Calculated properties

* hydroxylated low-cristobalite SiO₂(101) with 4.9 non-geminal silanols per nm², etch step (*O)2SiF2 + HCl(g) + H2O(g) → (*O)SiClF2 + *OH + H2O(g) (HCl breaking the Si-O back bond, with H2O as the proton's relay; once the site has reacted with 1 HF), 1.63 nm^2 surface supercell: ωB97M-V//r2SCAN+rVV10 with a CCSD(T) cluster correction (remark: r2SCAN+rVV10 missed its lab check on barriers; a higher saddle may lie on the way; the saddle covers only a later part of the step; the saddle covers only part of the step) activation barrier (from the adsorbed state) 1.09 eV